DFT results

At the r2SCAN+rVV10 level, a C atom (bonded to 3 H and C) of intact adsorbed EtOH on Ir(111) (clean surface) (coverage 0.98 per nm²) shows a shortest C–H bond of 1.09 Å, a longest C–H bond of 1.10 Å, a d_C-C of 1.50 Å and a vertical distance above the highest heavy atom of the adsorbate-free surface of 3.4 Å. At the r2SCAN with HSE06 band edges + a polaron self-interaction correction level, a H-on-O substitution (HO) in ferroelectric orthorhombic ZrO2 (on the 4a site with 3 Zr + 1 O neighbours at a mean 2.23 Å, in the growth that favours it most, with chemical potentials relative to the elements of -0.71 eV for H and -5.35 eV for O) (remark: not checked against measurements) shows a ΔEf(q = 0) with the Fermi energy at the VBM of 1.22 eV. According to rev-vdW-DF2//r2SCAN+rVV10, HfCl4 adsorbed on a full inhibitor layer of pivalic acid (bound by tBuCOOH + NH2* → C5H9O2* + NH3; 3.4 per nm²) on a-Si3N4 with an areal density of 4.3 per nm² for NH2 and 4.3 per nm² for NH (1.16 nm² cell) (remark: not checked against measurements; one patch of a glass that a learned potential made; the slab has a lower form) has a molecular adsorption energy (negative if bound) of -0.33 eV. At the r2SCAN + SOC level, CrB-type SrSi (Cmcm) (r2SCAN structure, axes c < a < b) shows a Fermi velocity averaged over the Fermi surface of 4.75 ×10⁵ m/s. At the ωB97M-V//ωB97X-D3(BJ) level, the gas-phase dissociation MeCN⁺ → CH2CN⁺ + H (parent molecule: acetonitrile) (remark: not checked against measurements) shows a fragmentation energy at 0 K of 2.42 eV. At the optB88-vdW//rev-vdW-DF2 level, an adlayer of acac on Al-terminated RuAl(100) (1.07 nm² cell, acac: acetylacetonate) (remark: not checked against measurements; lies above a mixture of thinner and denser layers in rev-vdW-DF2) shows an average formation energy per adsorbate at a coverage of 1.9 nm⁻², relative to gas-phase CH4, H2O and H2 of 2.51 eV. According to r2SCAN+rVV10, Be in place of Hf at the 180° domain wall on (010) in polar orthorhombic (Pca21) Hf0.5Zr0.5O2 (with the tetragonal pattern reversed and the polar layers in register, which is locally Pbca, cations ordered in planes that alternate along c, charge -2, defect at (0, 0, 0) of the non-polar parent's cell, one defect per 53 Å² of wall, wall moving with oxygen crossing the cation plane) (remark: not checked against measurements) has an energy barrier for moving the defect-free domain wall over the same wall area of 0.743 eV. At the r2SCAN+rVV10 level, one NH3 molecule in amorphous SiBCN with 8% H (modelled as Si28B24N54C8H10) (at one cell's bottleneck, in a ring of 4 Si, 5 B and 9 N atoms, centred 1.65 Å from the nearest atom of the undisturbed glass, closest contact N to H 1.84 Å, at the transition state) (remark: the glass is a bond-switching model; for the intact gas, which may also react with the glass; a lower path may be missing) shows a harmonic vibrational frequency of the guest's 7th highest mode with the glass atoms frozen of 490 1/cm, a harmonic vibrational frequency of the guest's 8th highest mode with the glass atoms frozen of 410 1/cm, a harmonic vibrational frequency of the guest's 9th highest mode with the glass atoms frozen of 320 1/cm, a harmonic vibrational frequency of the guest's 10th highest mode with the glass atoms frozen of 250 1/cm and a harmonic vibrational frequency of the guest's 11th highest mode with the glass atoms frozen of 180 1/cm. According to HISS, an O vacancy with added H and F near the interface of amorphous Al2O3 on amorphous InGaZnO4 (0.4 Å into the amorphous Al2O3 from interface 2) (remark: one site in one model; includes a wider rearrangement of the stack; an unsure charge correction; a lower structure may be missing; not checked against measurements) has a passivation reaction energy, atom exchange with H2 and F2 molecules, negative for an exothermic reaction, with the Fermi level at mid-gap of amorphous InGaZnO4 of -5.37 eV and a passivation reaction energy (negative if exothermic) from HF (Fermi level at mid-gap of amorphous InGaZnO4) of -2.33 eV. According to HSE06, wurtzite Al0.67Sc0.33N co-doped with Zn (4.17% of cation sites) and Hf (4.17% of cation sites) (stress-free, one quasi-random Al28Sc16Hf2Zn2N48 cell) (remark: the same calculation in r2SCAN+rVV10 missed its lab check) has an ε∞,⊥ of 4.89 and a high-frequency dielectric constant parallel to the c axis of 5.15. At the LAK on r2SCAN geometries level, an O atom (bonded to 2 Ga and 2 Zn at 1.89 to 2.25 Å) in non-crystalline In–Ga–Zn oxide with [In]:[Ga]:[Zn] = 1:3:2 (defect-free, quenched sample 4) (remark: such values missed their lab check; a learned potential made the glass) shows a ¹⁷O quadrupolar coupling constant C_Q of -2.29 MHz. According to transition-state theory on rev-vdW-DF2//r2SCAN+rVV10 (no better than guessing on published processes), the initial uptake of tricarbonyl(trimethylenemethane)ruthenium after the inhibitor trimethylamine (100 Pa; a layer with a one-molecule gap in each cell wherever it stays) on bare Ru(0001) versus methylated amorphous SiO2 (a model of SiOCH), with 2.8 Si-CH3 and 1.4 OH per nm² (precursor at 10 Pa) (remark: this method missed its lab check on sticking probabilities; first steps on ideal surfaces, not a film's selectivity; one patch of a glass that a learned potential made; the slab may have a lower form; this approach missed its lab check on selectivity; uptake on Ru(0001) is rough; uptake on SiOCH may be too low) has a log10 uptake rate on Ru(0001) minus log10 uptake rate on SiOCH at 150 °C of 9.0. At the r2SCAN-D4//ωB97X-D3(BJ) level, the gas-phase dissociation AlMe(SiH3) → Al(SiH3) + CH3 (remark: not checked against measurements) shows a bond cleavage energy at 0 K of 2.22 eV. According to transition-state theory on HSE06-D3(BJ)//r2SCAN+rVV10 with a ωB97M-V cluster correction, the etch step (*Ge)2GeCl2 + HCl(g) → (*Ge)GeCl3 + *GeH (HCl breaking the Ge-Ge back bond; once the site has reacted with 1 Cl2) on (2×1)-reconstructed Ge(100) carrying one Cl on every dimer atom (1.28 nm² cell) (remark: r2SCAN+rVV10 missed its lab check on barriers; a lower path may exist; includes the strain of a crowded layer) has a log10 of the reaction rate per free site (s⁻¹) from the gas at 1 Torr and 25 °C of -15.4, a log10 of the reaction rate per free site (s⁻¹) from the gas at 1 Torr and 250 °C of -7.4, a log10 of the reaction rate per free site (s⁻¹) from the gas at 1 Torr and 600 °C of -2.9 and a base-10 logarithm of the forward rate constant in s⁻¹ at 25 °C, with the adsorbed state as the initial state of -8.8. According to PBE0-D3(BJ)/SMD//B3LYP-D4, the aqueous cleavage of the Si-O bond of Si(CH2NH2)(OH)2-OSiH3 (a cluster model of a low-k film or a silane's monolayer) by acid hydrolysis with H3O⁺ (3 further explicit waters, etchant at 1 mol/L, associative path) (remark: this method missed its lab check; the change with temperature is unreliable) has a log10 of the per-bond transition state theory rate in s⁻¹ at 80 °C in 1 M etchant of 2.4 and a log10 of the per-bond transition state theory rate in s⁻¹ at 160 °C in 1 M etchant of 4.0. At the ωB97M-V//ωB97X-D3(BJ) level, the gas-phase dissociative electron attachment e⁻ + Mo(cod)(CO)3 → Mo(CO)3⁻ + cod (cod: 1,5-cyclooctadiene) (remark: not checked against measurements) shows a reaction threshold energy from thermochemistry at 0 K of 1.23 eV. At the ωB97M-V//PBE0-D3(BJ) level, gaseous VCl3(OH) shows a ground-state spin multiplicity of 2. At the RPBE level, a regular Si-O bond near the interface of SiO2 on the polar faces of GaN (1.3 Å into the amorphous SiO2 from interface 1, the Ga face, (0001), of GaN against SiO2, total charge 0, reaction: among the atoms of Si-O + H2, a step that breaks Ga-O and H-H and forms Ga-H and O-H) (remark: one path at one site in one model; a more direct path may be much lower; not checked against measurements) shows a forward activation energy of 2.47 eV and an activation energy for the reverse reaction, Ea,r of 2.35 eV. At the PBE0-D3(BJ) on r2SCAN+rVV10 geometries level, the reaction Al-O + H2O → Al-OH + H-O of one molecule with one Al-O bond in a-Al3O3N (at one 1.85 Å bond picked for a low transition state, with the attacked Al bonded to 4 O and 1 N, and the leaving O to 3 Al at angles of 132° and 139° to the bond) (remark: a learned potential made the glass; a higher saddle may lie on the way) shows a calculated supercell bandgap at the Γ point in the transition state of 5.41 eV. According to rev-vdW-DF2//r2SCAN+rVV10, the etch step (*Si)SiH2F + H2O(g) → *SiH + SiH2F(OH)(g) (H2O breaking the last Si-Si back bond) on H-terminated Si(111) (one H per surface Si atom) (1.15 nm² cell) (remark: not checked against measurements) has a pre-reaction adsorption energy (negative = favorable) of -0.20 eV, an energy of reaction for infinitely separated reactants and products of -0.75 eV, a reaction energy from separated reactants to adsorbed products of -0.95 eV and a desorption energy E_des of the volatile product of 0.20 eV. According to r2SCAN + Boltzmann transport with a constant mean free path, RhSe2 (Pnma) (r2SCAN structure, axes b < c < a) (remark: not checked against measurements; it has a gap, or nearly one, in some functional, so may be no metal) has an orbital magnetoresistance with the field perpendicular to the current (three-axis average, field × mean free path = 100 T nm) of 1.6 %, an orbital magnetoresistance with the field perpendicular to the current (three-axis average, field × mean free path = 1000 T nm) of 87 %, a relative resistivity change from orbital motion in a longitudinal magnetic field, averaged over three axes at Bℓ = 100 T nm of 0.33 % and a relative resistivity change from orbital motion in a longitudinal magnetic field, averaged over three axes at Bℓ = 1000 T nm of 10 %. At the r2SCAN level, a Zn atom (bonded to 5 O; 3.75 Å from the defect) at an O vacancy (charge +2; the missing O was bonded to 2 In, 1 Ga and 1 Zn; nearest metals Ga at 2.2 Å, In at 2.3 Å, In at 2.6 Å, Zn at 3.7 Å and Zn at 3.7 Å) in low-density amorphous InGaZnO4 (5.53 g/cm³) (remark: such values missed their lab check; a learned potential made the glass; includes a lasting rearrangement of the glass; the sign means little, as η is near 1) shows a zinc-67 quadrupolar coupling C_Q of -18.4 MHz and an EFG asymmetry parameter η of 0.97. At the r2SCAN level, monoclinic (P21/c) Hf0.5Zr0.5O2 (clamped to the polar phase's (111) plane at 0% biaxial strain, in its own lowest orientation, one quasi-random Hf16Zr16O64 cell) (remark: not checked against measurements; the monoclinic phase is strongly distorted) shows a ΔE relative to the polar Pca2_1 film of 26.6 meV per formula unit. According to r2SCAN+rVV10, a free-standing (010) film of 6 cation layers cut from antipolar orthorhombic (Pbca) HfO2 (indexed on a 10.0 × 5.2 × 5.0 Å cell, in-plane lattice relaxed, with areas as cut, bare) (remark: the same calculation in HSE06 missed its lab check; the k-mesh can miss a band edge) has an ionization energy from the bulk VBM averaged over both surfaces of 9.31 eV.